{"compound": "Hf(OEt)4 adsorbed on bare Co(0001)", "system": "coverage 0.68 per nm², intact", "method": "vdW-DF2", "shortest bond from adsorbate Hf to surface Co [Å]": 2.75}